Calculated properties

1. interstitial O near the interface of amorphous HfO2 on amorphous InGa3Zn2O8, 2.5 Å into the amorphous HfO2 from interface 1, bonded to 2 Hf + 1 O at charge +2, bonded to 3 Hf + 1 Zn at charge -2: HSE (remark: one site in one model; a metastable level; includes a wider rearrangement of the stack; the defect moves or rebonds away from this site; this method missed its lab check) transition level above valence band of amorphous InGa3Zn2O8 (-1/-2) 2.03 eV, transition level below conduction band of amorphous InGa3Zn2O8 (-1/-2) 0.83 eV, transition level above valence band of amorphous HfO2 (-1/-2) 1.49 eV, transition level below conduction band of amorphous HfO2 (-1/-2) 4.07 eV